SiO2/Si(001) under 1.5% biaxial compressive strain, Si vacancy (charge -2; 7.7 Å into the Si from the interface; nearest its centre are Si at 1.1 Å, Si at 2.1 Å and Si at 2.1 Å) in a stack / PBEsol on HSE06 geometries (remark: atoms' shifts narrowly missed their lab check; one small model of the interface) / change in initial-state Si 2p binding energy caused by the defect at one atom 1.1 Å from its centre 0.37 eV / change in Si 2p binding energy on introducing the defect (initial-state model, single-atom value, 3rd highest among 3 kinds of site 2.1 Å from the defect centre) -0.71 eV / defect-induced initial-state Si 2p binding-energy shift for one atom 2.1 Å from the defect center (2nd highest value among 3 site types at that distance) -0.64 eV / defect-induced Si 2p core-level binding energy shift (initial-state approximation, single atom at 2.1 Å from the defect centre, highest-valued of 3 groups there) -0.54 eV / change in Si 2p binding energy on introducing the defect (initial-state model, single atom, lower in value of 2 kinds of site 3.4 Å from the defect centre) -0.60 eV / defect-induced Si 2p BE shift without final-state effects (one atom 3.4 Å from the defect center, higher signed value of the 2 site types there) -0.52 eV
SiO2 on the polar faces of 4H-SiC, interstitial C (charge 0; spin moment 2 μB; 6.8 Å into the 4H-SiC from the interface at the Si face (0001) of 4H-SiC; nearest its centre are C at 0.0 Å, C at 1.4 Å and Si at 1.8 Å) in a stack / PBEsol on HSE06 geometries (remark: atoms' shifts narrowly missed their lab check; one small model of the interface) / change in initial-state Si 2p binding energy caused by the defect at one atom 3.1 Å from its centre 0.04 eV / defect-induced initial-state C 1s binding-energy shift averaged over 3 atoms 3.1 Å from the defect center 0.19 eV / change in initial-state C 1s binding energy caused by the defect at one atom 3.2 Å from its centre 0.18 eV / change in initial-state Si 2p binding energy caused by the defect at one atom 3.4 Å from its centre 0.07 eV
HfO2/SiO2 on strained Si0.75Ge0.25(001) lattice-matched in plane to Si, Si vacancy with added 2 H (charge -1; spin moment 1 μB; 2.5 Å into the Si0.75Ge0.25 from the Si0.75Ge0.25/SiO2 interface at the channel's upper face; nearest its centre are H at 0.9 Å, H at 0.9 Å and Si at 2.3 Å) in a stack / PBEsol on HSE06 geometries (remark: atoms' shifts narrowly missed their lab check; one small model of the interface; the alloy is an ordered stand-in) / change in initial-state Si 2p binding energy caused by the defect at one atom 3.8 Å from its centre -0.24 eV / change in initial-state Ge 2p binding energy caused by the defect at one atom 3.8 Å from its centre -0.19 eV / change in initial-state Si 2p binding energy caused by the defect at one atom 3.9 Å from its centre -0.19 eV / change in initial-state Ge 2p binding energy caused by the defect at one atom 3.9 Å from its centre -0.21 eV / change in initial-state Si 2p binding energy caused by the defect at one atom 4.0 Å from its centre -0.33 eV / change in initial-state O 1s binding energy caused by the defect at one atom 4.2 Å from its centre -0.10 eV